Simulation summary

With DD-PBE0 on HSE06 geometries, we obtain for a vacancy of Zn next to interstitial H in InGaZnO4 (P2/m) (Ga and Zn ordered in rows, charge 0, spin 1/2, about C1 symmetry, nucleus: Ga with 4 O at 1.82 to 1.88 Å, 2.69 Å from the atom with the most spin) (remark: this charge is never the stable one; the sign means little, as η is near 1) a ⁶⁹Ga quadrupole coupling constant of -13.3 MHz. With DFT-HSE06, we obtain for a vacant N site adjacent to a substitutional Fe impurity at the Ga site in wurtzite GaN (P6_3mc, hexagonal) (charge +2, spin 2, about Cs symmetry, nucleus: Ga with 4 N at 1.93 to 1.96 Å, 3.21 Å from the atom with the most spin, mean of 2 alike) a ⁶⁹Ga quadrupole coupling constant of 7.93 MHz, an EFG asymmetry parameter η of 0.20, a net unpaired spin inside the atomic Voronoi polyhedron of 0.011 electrons, a N_s↑ − N_s↓ in the atom's PAW sphere of 0.003 electrons, a local p-channel spin population (PAW-sphere projection) of 0.006 electrons and a d-projected spin magnetization within the atom's PAW sphere of 0.004 electrons. With r²SCAN on HSE06 geometries, we obtain for F on O's site next to a vacancy of Ga in beta-Ga2O3 (C2/m) (charge 0, spin 1, on the Ga site with 4 O at a mean 1.84 Å and the O site with 3 Ga at a mean 1.91 Å, about C1 symmetry, nucleus: Ga with 4 O at 1.83 to 1.86 Å, 6.23 Å from the atom with the most spin) a ⁶⁹Ga quadrupole coupling constant of -20.4 MHz and a net unpaired spin inside the atomic Voronoi polyhedron of -0.004 electrons.